DFT results

* sapphire (aluminum oxide), C–Ge complex (C_{Al}–Ge_{Al}): HSE06 trap level Et − Ev (+/2+) 4.41 eV, trap depth Ec − Et (+/2+) 3.70 eV, trap level Et − Ev (0/+) 4.74 eV, trap depth Ec − Et (0/+) 3.36 eV
* HgMgTe2 (I-42d, no. 122), Mg-site vacancy: r2SCAN+rVV10 with HSE06 band edges (remark: further charges may be stable) trap level Et − Ev (0/2+) 0.32 eV, trap depth Ec − Et (0/2+) 1.31 eV, trap level Et − Ev (-/0) 0.64 eV, trap depth Ec − Et (-/0) 0.99 eV, trap level Et − Ev (2-/-) 0.64 eV, trap depth Ec − Et (2-/-) 0.99 eV
* HfGe2O6 (C2/c, no. 15), substitutional Al on the Hf site: HSE06 trap level Et − Ev (0/+) 1.24 eV, trap depth Ec − Et (0/+) 4.72 eV, trap level Et − Ev (-/0) 1.43 eV, trap depth Ec − Et (-/0) 4.53 eV
* kotoite-type magnesium orthoborate, Mg interstitial: r2SCAN with HSE06 band edges (remark: further charges may be stable) trap level Et − Ev (0/2+) 5.19 eV, trap depth Ec − Et (0/2+) 2.08 eV
* AlCdSbTe (R3m, no. 160), substitutional Li on the Cd site: DD-RSH-CAM trap level Et − Ev (-/0) 0.05 eV, trap depth Ec − Et (-/0) 1.92 eV
* Ag2SnTeS2 (Imm2), N on S's site: r2SCAN+rVV10 with HSE06 band edges trap level Et − Ev (-/0) 0.54 eV, trap depth Ec − Et (-/0) 0.40 eV
* wurtzite beryllia, vacancy–H complex (V_{O}–H_{i}): r2SCAN (remark: the atom fills the vacancy) trap level Et − Ev (+/3+) 0.62 eV, trap level Et − Ev (-/+) 6.32 eV
* IrRhHf2As2 (Pm, no. 6), substitutional Si on the As site, site 1b at 0.62 0.5 0.38: HSE06 trap level Et − Ev (-/0) 0.01 eV, trap depth Ec − Et (-/0) 0.55 eV
* Ba3NF3 (P21/m), C on N's site: r2SCAN with HSE06 band edges trap level Et − Ev (0/+) 0.96 eV, trap depth Ec − Et (0/+) 1.32 eV, trap level Et − Ev (-/0) 1.68 eV, trap depth Ec − Et (-/0) 0.59 eV
* m-hafnia, In–Sr complex (In_{Hf}–Sr_{Hf}): r2SCAN (remark: the host may rearrange around In_Hf–Sr_Hf(0); the host may rearrange around In_Hf–Sr_Hf(-1)) trap level Et − Ev (-/0) 0.11 eV
* disilicon dinitride oxide (Cmc21, no. 36), substitutional Mg on the Si site: HSE06 trap level Et − Ev (0/2+) 0.54 eV, trap depth Ec − Et (0/2+) 6.05 eV, trap level Et − Ev (-/0) 1.20 eV, trap depth Ec − Et (-/0) 5.39 eV, trap level Et − Ev (2-/-) 1.86 eV, trap depth Ec − Et (2-/-) 4.73 eV
* Zn2TeSe (P-4m2, no. 115), Se-site vacancy: HSE06 trap level Et − Ev (0/2+) 1.07 eV, trap depth Ec − Et (0/2+) 0.92 eV
* CuAu-ordered GaInP2 (P-4m2, no. 115), H interstitial: r2SCAN with HSE06 band edges trap level Et − Ev (-/+) 1.18 eV, trap depth Ec − Et (-/+) 0.57 eV
* cobalt diarsenide (P21/c, no. 14), substitutional Si on the As site, site 4e at 0.16 0.13 0.83: r2SCAN with HSE06 band edges trap level Et − Ev (-/0) 0.01 eV, trap depth Ec − Et (-/0) 0.27 eV
* Sn2Zn2As3N (C2, no. 5), substitutional O on the As site, site 2a at 0 0.73 0: r2SCAN with HSE06 band edges trap level Et − Ev (0/+) 0.28 eV, trap depth Ec − Et (0/+) 0.00 eV
* Hf2Y2O5Se2 (I4/mmm, no. 139), substitutional Zr on the Y site: HSE06 trap level Et − Ev (0/+) 2.18 eV, trap depth Ec − Et (0/+) 0.91 eV, trap level Et − Ev (-/0) 3.04 eV, trap depth Ec − Et (-/0) 0.06 eV
* molybdenum sulfide selenide (P-3m1, no. 164), S-site vacancy: r2SCAN+rVV10 with HSE06 band edges trap level Et − Ev (-/0) 0.95 eV, trap depth Ec − Et (-/0) 0.32 eV
* strontium yttrium oxide (Cmcm, no. 63), substitutional La on the Sr site: HSE06 trap level Et − Ev (0/+) 4.67 eV, trap depth Ec − Et (0/+) 0.03 eV
* FeSi4P4 (P1, no. 1), P-site vacancy, site 1a at 0.76 0.64 0.56: r2SCAN with HSE06 band edges (remark: further charges may be stable) trap level Et − Ev (0/+) 1.29 eV, trap depth Ec − Et (0/+) 0.58 eV, trap level Et − Ev (-/0) 1.45 eV, trap depth Ec − Et (-/0) 0.42 eV, trap level Et − Ev (2-/-) 1.73 eV, trap depth Ec − Et (2-/-) 0.14 eV
* tetragonal BiLaOS2, O-site vacancy: DD-RSH-CAM (remark: further charges may be stable; The perfect crystal gains by a distortion that a defect or a carrier set off in another calculation, so it is probably unstable at 0 K, and these numbers are for the undistorted form) trap level Et − Ev (+/2+) 1.15 eV, trap depth Ec − Et (+/2+) 0.00 eV, trap level Et − Ev (0/+) 1.15 eV, trap depth Ec − Et (0/+) 0.00 eV
* InF3 (R-3c), interstitial In: HSE06 (remark: further charges may be stable) trap level Et − Ev (2+/3+) 4.13 eV, trap depth Ec − Et (2+/3+) 2.33 eV, trap level Et − Ev (+/2+) 4.39 eV, trap depth Ec − Et (+/2+) 2.06 eV
* BiScO3 (R3c), Sn on Bi's site: HSE06 trap level Et − Ev (-/+) 2.50 eV, trap depth Ec − Et (-/+) 1.79 eV
* scandium sesquisulfide (Fddd, no. 70), substitutional P on the S site, site 32h at 0.12 0.37 0.21: r2SCAN with HSE06 band edges (remark: further charges may be stable) trap level Et − Ev (0/3+) 0.70 eV, trap depth Ec − Et (0/3+) 1.29 eV, trap level Et − Ev (-/0) 0.78 eV, trap depth Ec − Et (-/0) 1.21 eV
* SnCdCu2TeSe3 (Cm, no. 8), substitutional Al on the Sn site: HSE06 trap level Et − Ev (-/0) 0.04 eV, trap depth Ec − Et (-/0) 0.56 eV